First-principles data

1. a-InGaZnO4 at a low density of 5.53 g/cm³, Zn atom (bonded to 5 O at 1.93 to 2.26 Å), non-defective cell, melt-quench realization 5: r²SCAN with semicore states (remark: such values missed their lab check; a learned potential made the glass) quadrupole coupling C_Q of ⁶⁷Zn 25.3 MHz